DFT results

crystal	system	theory	remark	shortest cell edge in the pseudocubic setting [Å]	length of the middle pseudocubic axis [Å]	long-axis lattice parameter of the pseudocubic cell [Å]
monoclinic P21/c ZrO2 with 6.25% Sc substitution on the cation sublattice and, on the O sublattice, 1.56% charge-compensating plus 1.56% uncompensated vacancies	stress-free, one quasi-random Zr30Sc2O62 cell	DFT (PBEsol)	not checked against measurements	5.131	5.201	5.287
ZrO2 with the monoclinic P21/c structure, Ca acceptors on 6.25% of the cation sublattice, O-site vacancies (3.12%) providing charge compensation	clamped to the polar phase's (111) plane at +2% biaxial strain, in its own lowest orientation, one quasi-random Zr30Ca2O62 cell	DFT (PBEsol)	not checked against measurements	4.999	5.138	5.330
P42/nmc tetragonal Hf0.5Zr0.5O2:N (3.12% of anion sites) with charge-compensating V_O (1.56% of O sites)	clamped to the polar phase's (001) plane at 0% biaxial strain, in its own lowest orientation, one quasi-random Hf16Zr16O61N2 cell	r²SCAN+rVV10	not checked against measurements; the tetragonal cell is distorted, and is tetragonal only on average	5.042	5.082	5.247
HfO2 with the monoclinic P21/c structure, Sc acceptors on 6.25% of the cation sublattice, O-site vacancies (1.56%) providing charge compensation	clamped to the polar phase's (111) plane at +1% biaxial strain, in its own lowest orientation, one quasi-random Hf30Sc2O63 cell	DFT (PBEsol)	not checked against measurements	4.910	5.069	5.272